Relaxed structures from a DFT study of the (11-25)[1-100] symmetric tilt grain boundary in hcp Zr

They can include metastable forms and reference structures, such as a clean host or a free molecule. Learned potentials proposed many of the starting structures, and made any amorphous part.

One form of the boundary (Zr60), relaxed in r2SCAN:
60
Lattice="5.6207 0 0 2.8103 9.6114 0 0 0 26.3095" pbc="T T T"
Zr 0.482 1.42 0.197
Zr 5.198 6.91 0.785
Zr 3.219 2.709 1.121
Zr 7.888 8.271 1.549
Zr 6.042 4.121 1.896
Zr 5.115 9.602 2.451
Zr 3.109 5.552 2.788
Zr 5.107 1.319 3.196
Zr 2.319 2.79 4.249
Zr 6.093 7.008 4.155
Zr 3.297 8.197 4.531
Zr 5.084 4.13 4.692
Zr 2.97 0.095 5.757
Zr 2.69 5.535 5.89
Zr 5.838 1.565 6.064
Zr 6.118 4.229 7.449
Zr 7.84 8.145 7.402
Zr 3.324 2.842 7.507
Zr 4.981 7.119 7.584
Zr 0.549 1.293 8.817
Zr 2.655 5.517 9.115
Zr 3.324 0.043 9.398
Zr 5.147 4.002 10.135
Zr 3.307 8.26 10.37
Zr 2.387 2.719 10.751
Zr 6.031 6.866 10.906
Zr 5.187 1.357 11.776
Zr 3.291 5.476 12.127
Zr 5.2 9.554 12.502
Zr 6.12 4.17 12.987
Zr 7.949 8.192 13.352
Zr 3.233 2.701 13.939
Zr 5.212 6.903 14.276
Zr 0.543 1.34 14.704
Zr 2.389 5.491 15.051
Zr 3.316 0.009 15.606
Zr 5.322 4.059 15.943
Zr 3.324 8.293 16.351
Zr 2.338 2.603 17.31
Zr 6.112 6.821 17.403
Zr 5.134 1.414 17.685
Zr 3.347 5.481 17.847
Zr 5.461 9.517 18.912
Zr 5.741 4.077 19.045
Zr 2.593 8.047 19.219
Zr 0.591 1.466 20.557
Zr 2.313 5.383 20.604
Zr 3.45 2.492 20.738
Zr 5.107 6.769 20.661
Zr 7.882 8.318 21.972
Zr 5.776 4.095 22.27
Zr 5.107 9.569 22.553
Zr 3.284 5.61 23.29
Zr 5.124 1.352 23.525
Zr 6.044 6.892 23.905
Zr 2.4 2.745 24.061
Zr 3.244 8.254 24.93
Zr 5.14 4.135 25.282
Zr 3.231 0.057 25.657
Zr 2.311 5.442 26.141

One form of the boundary (Zr60), relaxed in r2SCAN:
60
Lattice="5.6207 0 0 2.8103 9.6114 0 0 0 26.3085" pbc="T T T"
Zr 6.057 8.254 0.336
Zr 2.332 4.133 0.686
Zr 0.423 0.056 1.059
Zr 5.125 5.441 1.547
Zr 3.295 1.419 1.912
Zr 2.389 6.91 2.498
Zr 6.032 2.707 2.835
Zr 5.08 8.271 3.263
Zr 3.234 4.121 3.61
Zr 7.93 9.602 4.165
Zr 5.923 5.552 4.502
Zr 2.302 1.319 4.913
Zr 3.284 7.006 5.867
Zr 5.132 2.79 5.962
Zr 6.111 8.197 6.245
Zr 2.275 4.129 6.409
Zr 0.17 0.094 7.464
Zr 5.501 5.534 7.603
Zr 3.04 1.562 7.781
Zr 5.031 8.146 9.117
Zr 6.139 2.844 9.219
Zr 3.31 4.229 9.164
Zr 2.172 7.12 9.293
Zr 3.355 1.297 10.535
Zr 5.466 5.518 10.829
Zr 0.51 0.044 11.108
Zr 2.337 4.004 11.849
Zr 6.115 8.259 12.084
Zr 5.197 2.721 12.464
Zr 3.221 6.868 12.617
Zr 2.374 1.357 13.49
Zr 6.099 5.478 13.84
Zr 8.007 9.555 14.214
Zr 3.306 4.171 14.701
Zr 5.136 8.193 15.067
Zr 6.042 2.701 15.652
Zr 2.398 6.904 15.989
Zr 3.351 1.341 16.417
Zr 5.197 5.49 16.765
Zr 0.501 0.009 17.319
Zr 2.508 4.06 17.657
Zr 6.129 8.292 18.067
Zr 5.147 2.605 19.021
Zr 3.299 6.822 19.116
Zr 2.32 1.414 19.399
Zr 6.156 5.483 19.563
Zr 8.261 9.517 20.618
Zr 2.93 4.077 20.757
Zr 5.391 8.05 20.936
Zr 3.4 1.465 22.271
Zr 5.121 5.383 22.318
Zr 6.259 2.491 22.447
Zr 2.292 6.768 22.373
Zr 5.076 8.314 23.69
Zr 2.965 4.093 23.983
Zr 7.921 9.567 24.262
Zr 6.094 5.607 25.003
Zr 2.316 1.353 25.238
Zr 3.234 6.891 25.618
Zr 5.21 2.743 25.771

One form of the boundary (Zr60), relaxed in r2SCAN:
60
Lattice="5.6207 0 0 2.8103 9.6114 0 0 0 26.309" pbc="T T T"
Zr 3.292 1.419 0.193
Zr 2.387 6.91 0.782
Zr 6.03 2.708 1.116
Zr 5.077 8.272 1.545
Zr 3.232 4.12 1.89
Zr 7.927 9.604 2.447
Zr 5.918 5.552 2.784
Zr 2.298 1.319 3.194
Zr 5.131 2.791 4.245
Zr 3.285 7.009 4.15
Zr 6.109 8.197 4.526
Zr 2.275 4.132 4.687
Zr 0.164 0.096 5.75
Zr 5.503 5.536 5.887
Zr 3.032 1.564 6.06
Zr 3.309 4.229 7.444
Zr 5.031 8.146 7.398
Zr 6.139 2.844 7.502
Zr 2.173 7.12 7.578
Zr 3.361 1.296 8.814
Zr 5.468 5.517 9.11
Zr 0.515 0.044 9.393
Zr 2.34 4.002 10.13
Zr 6.118 8.259 10.366
Zr 5.2 2.72 10.747
Zr 3.223 6.867 10.9
Zr 2.378 1.357 11.772
Zr 6.102 5.478 12.121
Zr 8.012 9.555 12.497
Zr 3.31 4.17 12.982
Zr 5.139 8.193 13.348
Zr 6.044 2.701 13.936
Zr 2.401 6.903 14.271
Zr 3.354 1.339 14.699
Zr 5.199 5.492 15.045
Zr 0.504 0.008 15.602
Zr 2.513 4.059 15.939
Zr 6.133 8.292 16.349
Zr 5.146 2.602 17.305
Zr 3.3 6.82 17.399
Zr 2.322 1.414 17.68
Zr 6.156 5.48 17.841
Zr 8.267 9.515 18.905
Zr 2.928 4.075 19.041
Zr 5.399 8.047 19.214
Zr 3.4 1.465 20.553
Zr 5.122 5.383 20.599
Zr 6.258 2.491 20.732
Zr 2.292 6.768 20.656
Zr 5.07 8.316 21.969
Zr 2.963 4.094 22.265
Zr 7.916 9.567 22.548
Zr 6.091 5.609 23.285
Zr 2.313 1.352 23.52
Zr 3.231 6.891 23.901
Zr 5.208 2.744 24.055
Zr 6.053 8.254 24.926
Zr 2.329 4.134 25.276
Zr 0.419 0.056 25.651
Zr 5.121 5.442 26.137

One form of the boundary (Zr114), relaxed in r2SCAN:
114
Lattice="11.2413 0 0 -2.8103 9.6114 0 0 0 24.9046" pbc="T T T"
Zr 6.335 6.101 0.169
Zr 0.833 6.168 0.274
Zr 4.578 2.138 0.561
Zr 10.175 2.064 0.579
Zr -1.941 7.622 0.822
Zr 3.615 7.578 0.781
Zr 7.342 3.317 1.105
Zr 1.763 3.371 1.341
Zr 0.743 8.987 1.949
Zr 6.31 9.018 1.875
Zr -1.222 4.808 2.218
Zr 4.343 4.861 2.284
Zr 6.36 0.644 2.469
Zr 0.694 0.57 2.56
Zr 7.45 6.3 2.982
Zr 1.65 6.367 3.368
Zr 3.627 1.988 3.666
Zr 9.281 2.001 3.683
Zr 4.443 7.591 3.818
Zr -1.104 7.519 3.958
Zr 6.452 3.449 4.062
Zr 0.715 3.52 4.223
Zr 3.515 4.768 5.214
Zr 9.36 4.814 5.287
Zr 1.514 8.942 5.28
Zr 7.065 8.854 5.373
Zr 1.52 0.775 5.469
Zr 7.168 0.829 5.459
Zr 6.274 5.888 5.62
Zr 3.881 7.482 6.826
Zr 4.73 2.085 6.876
Zr 10.293 2.087 6.853
Zr 0.871 6.301 6.901
Zr -1.876 7.528 6.927
Zr 1.835 3.351 7.061
Zr 7.42 3.451 7.085
Zr 6.784 6.621 8.154
Zr 7.738 0.532 8.288
Zr 2.143 0.58 8.332
Zr 4.219 4.85 8.397
Zr 9.789 4.814 8.555
Zr 2.015 8.951 8.71
Zr 7.825 9.275 8.998
Zr 0.936 3.21 9.732
Zr 6.576 3.276 9.789
Zr -0.885 7.523 9.891
Zr 4.633 7.6 9.99
Zr 3.813 2.159 10.204
Zr 1.937 6.111 10.209
Zr 9.353 2.186 10.275
Zr 7.707 6.029 10.846
Zr 6.754 0.68 11.342
Zr 1.184 0.684 11.37
Zr 4.735 4.859 11.63
Zr -0.785 4.804 11.683
Zr 1.145 8.84 11.805
Zr 6.692 8.834 11.989
Zr 2.096 3.51 12.621
Zr 7.598 3.444 12.726
Zr -1.744 7.547 13.031
Zr 3.853 7.474 13.013
Zr 4.816 2.033 13.234
Zr 10.372 1.99 13.274
Zr 1.089 6.294 13.557
Zr 6.668 6.241 13.793
Zr 2.121 0.593 14.328
Zr 7.688 0.625 14.401
Zr 4.088 4.751 14.737
Zr 9.653 4.804 14.671
Zr 2.071 8.967 14.922
Zr 7.737 9.041 15.012
Zr 0.981 3.311 15.434
Zr 6.781 3.245 15.82
Zr -0.85 7.61 16.135
Zr 4.804 7.623 16.119
Zr 3.988 2.021 16.27
Zr 9.535 2.092 16.41
Zr 1.979 6.162 16.514
Zr 7.716 6.092 16.676
Zr 6.917 0.67 17.732
Zr -0.929 4.798 17.739
Zr 4.916 4.844 17.666
Zr 1.366 0.758 17.825
Zr 1.263 8.782 17.911
Zr 6.911 8.837 17.921
Zr 2.157 3.724 18.072
Zr 4.55 2.13 19.278
Zr -1.862 7.524 19.305
Zr 3.701 7.527 19.329
Zr 10.307 2.084 19.379
Zr 7.56 3.31 19.354
Zr 1.011 6.16 19.537
Zr 6.596 6.261 19.513
Zr 1.646 2.991 20.606
Zr 0.693 9.079 20.741
Zr 4.212 4.761 20.85
Zr 6.288 9.032 20.785
Zr -1.358 4.797 21.007
Zr 6.416 0.661 21.163
Zr 0.606 0.336 21.451
Zr 1.855 6.336 22.241
Zr 7.495 6.402 22.184
Zr 9.316 2.089 22.344
Zr 3.798 2.011 22.443
Zr 6.494 3.501 22.661
Zr -0.922 7.426 22.727
Zr 4.618 7.452 22.656
Zr 0.724 3.583 23.298
Zr 1.677 8.931 23.795
Zr 7.247 8.927 23.823
Zr 3.696 4.753 24.083
Zr 9.215 4.808 24.135
Zr 7.286 0.772 24.258
Zr 1.739 0.778 24.441

One form of the boundary (Zr126), relaxed in r2SCAN:
126
Lattice="11.2413 0 0 -2.8103 9.6114 0 0 0 27.5185" pbc="T T T"
Zr -2.537 9.59 0.708
Zr 3.111 9.587 0.685
Zr -0.727 5.609 0.95
Zr 4.903 5.677 1.003
Zr 2.955 1.481 1.321
Zr 8.648 1.494 1.296
Zr 2.079 6.743 1.62
Zr 7.709 6.789 1.745
Zr 6.031 3.072 2.274
Zr 0.362 2.972 2.391
Zr -0.409 8.284 2.717
Zr 5.202 8.342 2.76
Zr 3.204 4.013 2.949
Zr 8.835 4.093 2.916
Zr 4.767 0.502 3.566
Zr 10.431 0.425 3.735
Zr 7.656 1.406 4.227
Zr 0.069 5.534 4.315
Zr 5.685 5.528 4.253
Zr 2.913 7.168 4.342
Zr 1.965 1.224 4.423
Zr 8.713 7.322 4.543
Zr 2.612 4.112 5.745
Zr 8.222 4.168 5.707
Zr 6.142 8.176 5.846
Zr 5.332 2.845 5.913
Zr 0.436 8.194 5.937
Zr -0.286 2.739 5.999
Zr 3.295 9.477 6.142
Zr 9.244 6.607 7.172
Zr 3.542 6.701 7.166
Zr 2.874 1.384 7.285
Zr 8.453 1.379 7.252
Zr -2.754 9.499 7.467
Zr 0.745 5.392 7.648
Zr 6.299 5.433 7.623
Zr 3.526 3.966 8.723
Zr 9.132 4.037 8.667
Zr 2.422 9.448 8.733
Zr 5.476 8.279 8.955
Zr -0.292 8.185 9.08
Zr 0.645 2.563 9.176
Zr 6.352 2.677 9.193
Zr 8.15 6.815 10.016
Zr 2.62 6.738 10.108
Zr 9.069 1.281 10.33
Zr 3.283 1.326 10.446
Zr -0.259 5.375 10.696
Zr 5.391 5.431 10.681
Zr -2.21 9.51 11.296
Zr 3.556 9.474 11.459
Zr 2.545 4.05 11.701
Zr 8.181 4.05 11.691
Zr 0.712 8.183 12.059
Zr 6.33 8.184 12.107
Zr -0.232 2.613 12.35
Zr 5.381 2.677 12.33
Zr 9.083 6.858 13.039
Zr 3.468 6.81 13.119
Zr 2.521 1.275 13.442
Zr 8.226 1.312 13.41
Zr 0.627 5.36 13.683
Zr 6.258 5.388 13.716
Zr 5.32 0.024 14.444
Zr 10.968 0.021 14.467
Zr 9.158 4.002 14.71
Zr 3.528 3.934 14.763
Zr -0.217 8.118 15.055
Zr 5.476 8.131 15.08
Zr 6.352 2.869 15.379
Zr 0.722 2.822 15.504
Zr 2.4 6.539 16.034
Zr 8.069 6.64 16.151
Zr 3.229 1.27 16.519
Zr 8.84 1.327 16.476
Zr -0.404 5.518 16.676
Zr 5.227 5.598 16.708
Zr 3.664 9.11 17.326
Zr -2 9.187 17.494
Zr 2.746 4.083 18.012
Zr 0.775 8.206 17.986
Zr 5.518 2.444 18.101
Zr 8.362 4.077 18.075
Zr 6.466 8.387 18.182
Zr -0.282 2.289 18.302
Zr 0.209 5.443 19.466
Zr 5.819 5.5 19.504
Zr 2.289 1.435 19.605
Zr 7.995 1.418 19.696
Zr 3.099 6.766 19.673
Zr 8.717 6.872 19.758
Zr 5.136 0.134 19.901
Zr 4.889 2.91 20.925
Zr -0.813 3.004 20.932
Zr -0.022 8.233 21.012
Zr 5.557 8.228 21.044
Zr 11.185 0.113 21.227
Zr 2.132 4.178 21.383
Zr 7.686 4.219 21.407
Zr -0.701 5.574 22.427
Zr 6.009 0.163 22.492
Zr 4.905 5.645 22.482
Zr 2.955 1.333 22.715
Zr 8.723 1.427 22.84
Zr 7.786 7.048 22.935
Zr 2.079 6.934 22.952
Zr 0.281 2.797 23.775
Zr 5.811 2.873 23.867
Zr -0.638 8.331 24.089
Zr 5.148 8.286 24.205
Zr 3.04 4.181 24.44
Zr 8.69 4.237 24.455
Zr 10.641 0.101 25.055
Zr 4.875 0.137 25.218
Zr 0.249 5.561 25.45
Zr 5.886 5.561 25.46
Zr 7.719 1.428 25.819
Zr 2.101 1.427 25.866
Zr 3.05 6.935 26.09
Zr 8.663 6.998 26.109
Zr -0.652 2.754 26.799
Zr 4.963 2.801 26.878
Zr 0.205 8.3 27.169
Zr 5.91 8.336 27.201
Zr 7.804 4.251 27.442
Zr 2.173 4.223 27.476

One form of the boundary (Zr58), relaxed in r2SCAN:
{"group": "P2_1", "cell": {"a": 5.621, "b": 25.311, "c": 10.014, "beta": 106.3}, "sites": [["Zr", "2a", 0.0216, 0.6271, 0.511], ["Zr", "2a", 0.0255, 0.8762, 0.4986], ["Zr", "2a", 0.0315, 0.9362, 0.7855], ["Zr", "2a", 0.0627, 0.1934, 0.7754], ["Zr", "2a", 0.0874, 0.107, 0.0186], ["Zr", "2a", 0.0949, 0.6882, 0.7898], ["Zr", "2a", 0.1104, 0.4447, 0.7932], ["Zr", "2a", 0.1166, 0.8101, 0.7887], ["Zr", "2a", 0.1211, 0.8671, 0.0537], ["Zr", "2a", 0.1363, 0.2579, 0.4981], ["Zr", "2a", 0.145, 0.496, 0.5131], ["Zr", "2a", 0.1937, 0.0554, 0.7578], ["Zr", "2a", 0.2386, 0.5658, 0.796], ["Zr", "2a", 0.2623, 0.3193, 0.7958], ["Zr", "2a", 0.2757, 0.509, 0.0796], ["Zr", "2a", 0.2813, 0.2492, 0.0716], ["Zr", "2a", 0.2946, 0.0349, 0.37], ["Zr", "2a", 0.2987, 0.7976, 0.3533], ["Zr", "2a", 0.3022, 0.748, 0.0759], ["Zr", "2a", 0.3238, 0.9888, 0.0759], ["Zr", "2a", 0.3491, 0.5765, 0.3402], ["Zr", "2a", 0.3934, 0.3547, 0.3628], ["Zr", "2a", 0.4182, 0.7447, 0.6255], ["Zr", "2a", 0.4251, 0.1416, 0.299], ["Zr", "2a", 0.4268, 0.9647, 0.6276], ["Zr", "2a", 0.4435, 0.3856, 0.0689], ["Zr", "2a", 0.4475, 0.9146, 0.3396], ["Zr", "2a", 0.4497, 0.6337, 0.0602], ["Zr", "2a", 0.4889, 0.6824, 0.3671]]}

The cleaved cell (Zr60, net moment 3.5 μB), relaxed in r2SCAN:
60
Lattice="5.6207 0 0 2.8103 9.6114 0 0 0 39.3085" pbc="T T F"
Zr 3.411 1.534 6.955
Zr 2.439 7.02 7.277
Zr 6.306 2.917 7.632
Zr 5.277 8.371 8.121
Zr 3.384 4.24 8.512
Zr 5.267 0.151 8.793
Zr 6.24 5.632 9.292
Zr 2.418 1.467 9.79
Zr 3.426 7.022 10.155
Zr 5.249 2.895 10.533
Zr 6.231 8.33 11.08
Zr 2.45 4.222 11.507
Zr 0.556 0.11 11.932
Zr 5.264 5.565 12.367
Zr 3.407 1.48 12.817
Zr 2.479 6.96 13.219
Zr 6.193 2.829 13.635
Zr 5.269 8.33 14.109
Zr 3.384 4.219 14.549
Zr 5.262 0.085 14.967
Zr 6.214 5.582 15.394
Zr 2.454 1.459 15.834
Zr 3.39 6.949 16.265
Zr 5.271 2.829 16.703
Zr 6.198 8.32 17.155
Zr 2.452 4.197 17.59
Zr 0.59 0.08 18.008
Zr 5.263 5.564 18.437
Zr 3.387 1.441 18.872
Zr 2.466 6.94 19.309
Zr 6.191 2.823 19.758
Zr 5.267 8.31 20.204
Zr 3.408 4.186 20.627
Zr 5.256 0.071 21.042
Zr 6.201 5.545 21.473
Zr 2.464 1.436 21.909
Zr 3.376 6.93 22.359
Zr 5.272 2.808 22.826
Zr 6.225 8.3 23.256
Zr 2.441 4.178 23.652
Zr 0.594 0.032 24.065
Zr 5.275 5.548 24.509
Zr 3.342 1.424 24.971
Zr 2.49 6.905 25.413
Zr 6.239 2.825 25.877
Zr 5.28 8.327 26.303
Zr 3.418 4.102 26.645
Zr 5.243 0.077 27.08
Zr 6.136 5.545 27.53
Zr 2.498 1.363 28.13
Zr 3.458 6.942 28.432
Zr 5.164 2.828 29.01
Zr 6.334 8.204 29.374
Zr 2.378 4.186 29.611
Zr 0.586 0.028 30.023
Zr 5.329 5.558 30.687
Zr 3.471 1.301 31.141
Zr 2.583 6.843 31.385
Zr 6.369 2.772 31.761
Zr 3.565 3.97 32.354

The cleaved cell (Zr60, net moment 5.5 μB), relaxed in r2SCAN under constraints:
60
Lattice="5.6207 0 0 2.8103 9.6114 0 0 0 39.3085" pbc="T T F"
Zr 3.353 9.583 7.025
Zr 2.356 4.042 7.317
Zr 6.218 8.209 7.691
Zr 5.204 2.692 8.253
Zr 3.285 6.842 8.571
Zr 2.344 1.348 8.932
Zr 6.168 5.452 9.33
Zr 5.167 0.001 9.869
Zr 3.273 4.109 10.2
Zr 5.19 8.166 10.577
Zr 6.042 2.701 11.258
Zr 2.398 6.904 11.595
Zr 3.351 1.341 12.023
Zr 5.197 5.49 12.37
Zr 0.501 0.009 12.924
Zr 2.508 4.06 13.262
Zr 6.129 8.292 13.672
Zr 5.147 2.605 14.627
Zr 3.299 6.822 14.721
Zr 2.32 1.414 15.005
Zr 6.156 5.483 15.168
Zr 8.261 9.517 16.224
Zr 2.93 4.077 16.363
Zr 5.391 8.05 16.541
Zr 3.4 1.465 17.877
Zr 5.121 5.383 17.923
Zr 2.292 6.768 17.979
Zr 6.259 2.491 18.053
Zr 5.076 8.314 19.295
Zr 2.965 4.093 19.589
Zr 7.921 9.567 19.868
Zr 6.094 5.607 20.608
Zr 2.316 1.353 20.844
Zr 3.234 6.891 21.223
Zr 5.21 2.743 21.377
Zr 6.057 8.254 22.25
Zr 2.332 4.133 22.6
Zr 0.423 0.056 22.973
Zr 5.125 5.441 23.461
Zr 3.295 1.419 23.826
Zr 2.368 6.869 24.287
Zr 6.027 2.708 24.66
Zr 5.125 8.262 25.203
Zr 3.226 4.13 25.658
Zr 5.116 0 26.007
Zr 6.089 5.478 26.437
Zr 2.311 1.386 26.864
Zr 3.219 6.851 27.331
Zr 5.133 2.739 27.743
Zr 6.103 8.245 28.209
Zr 2.267 4.072 28.736
Zr 3.302 9.551 29.075
Zr 5.066 5.47 29.45
Zr 3.278 1.329 29.943
Zr 2.324 6.802 30.47
Zr 6.053 2.712 30.764
Zr 5.11 8.2 31.143
Zr 3.359 4.027 31.627
Zr 7.89 9.534 31.953
Zr 6.077 5.416 32.283

The cleaved cell (Zr60, net moment 1.7 μB), relaxed in r2SCAN under constraints:
60
Lattice="5.6207 0 0 2.8103 9.6114 0 0 0 39.3085" pbc="T T F"
Zr 3.519 1.175 6.779
Zr 3.51 9.559 7.387
Zr 2.565 4.052 7.713
Zr 6.254 8.105 7.987
Zr 5.329 2.736 8.452
Zr 3.344 6.851 9.078
Zr 2.326 1.389 9.512
Zr 6.274 5.378 9.731
Zr 5.124 0.044 10.154
Zr 3.389 4.145 10.654
Zr 5.256 8.16 10.971
Zr 6.042 2.701 11.673
Zr 2.398 6.904 12.01
Zr 3.351 1.341 12.439
Zr 5.197 5.49 12.786
Zr 0.501 0.009 13.34
Zr 2.508 4.06 13.678
Zr 6.129 8.292 14.088
Zr 5.147 2.605 15.042
Zr 3.299 6.822 15.137
Zr 2.32 1.414 15.421
Zr 6.156 5.483 15.584
Zr 8.261 9.517 16.639
Zr 2.93 4.077 16.779
Zr 5.391 8.05 16.957
Zr 3.4 1.465 18.292
Zr 5.121 5.383 18.339
Zr 2.292 6.768 18.395
Zr 6.259 2.491 18.468
Zr 5.076 8.314 19.711
Zr 2.965 4.093 20.004
Zr 7.921 9.567 20.283
Zr 6.094 5.607 21.024
Zr 2.316 1.353 21.259
Zr 3.234 6.891 21.639
Zr 5.21 2.743 21.793
Zr 6.057 8.254 22.665
Zr 2.332 4.133 23.016
Zr 0.423 0.056 23.389
Zr 5.125 5.441 23.876
Zr 3.295 1.419 24.242
Zr 2.371 6.868 24.69
Zr 6.006 2.72 25.094
Zr 5.153 8.252 25.623
Zr 3.267 4.144 26.076
Zr 5.117 0.039 26.446
Zr 6.088 5.431 26.829
Zr 2.281 1.394 27.251
Zr 3.191 6.878 27.71
Zr 5.176 2.682 28.293
Zr 6.13 8.263 28.619
Zr 2.2 4.171 29.19
Zr 3.38 9.535 29.539
Zr 5.035 5.495 29.791
Zr 3.249 1.369 30.192
Zr 2.387 6.902 30.871
Zr 6.124 2.635 31.311
Zr 5.247 8.183 31.567
Zr 3.396 4.108 31.944
Zr 6.222 5.312 32.529
